compound & symmetry & theory & result \\
\hline
Hg2MgSe2S & No. 36 & r2SCAN+rVV10 & one-dimensional rms displacement of Mg atoms at 298 K 0.135 angstrom; one-dimensional rms displacement of Hg atoms at 298 K 0.198 angstrom; one-dimensional rms displacement of Se atoms at 298 K 0.147 angstrom; one-dimensional rms displacement of S atoms at 298 K 0.131 angstrom \\
thenardite-type silver sulphate & - & DFT (r2SCAN) & one-dimensional rms displacement of Ag atoms at 298 K 0.154 angstrom; one-dimensional rms displacement of S atoms at 298 K 0.121 angstrom; one-dimensional rms displacement of O atoms at 298 K 0.175 angstrom \\
BaCoTeO6 & C2 & r2SCAN+U & one-dimensional rms displacement of Ba atoms at 298 K 0.092 angstrom; one-dimensional rms displacement of Co atoms at 298 K 0.069 angstrom; one-dimensional rms displacement of Te atoms at 298 K 0.066 angstrom; one-dimensional rms displacement of O atoms at 298 K 0.090 angstrom \\
AgCuHgGeSe4 & I-4 & r2SCAN+rVV10 & one-dimensional rms displacement of Ag atoms at 298 K 0.192 angstrom; one-dimensional rms displacement of Cu atoms at 298 K 0.155 angstrom; one-dimensional rms displacement of Hg atoms at 298 K 0.179 angstrom; one-dimensional rms displacement of Ge atoms at 298 K 0.106 angstrom; one-dimensional rms displacement of Se atoms at 298 K 0.129 angstrom \\